Calculated properties

Crystal; Case; Theory; Remark; E_CBM - E(+1/−1) [eV]
F_O defect in amorphous InGaZnO4 with a low mass density of 5.53 g cm⁻³; at an O site originally bonded to Ga at 1.86 Å, Zn at 1.96 Å, In at 2.11 Å; HSE06 (relaxed in HSE06); "a learned potential made the glass; not checked against measurements; one site in one model; includes a lasting rearrangement of the glass"; -0.23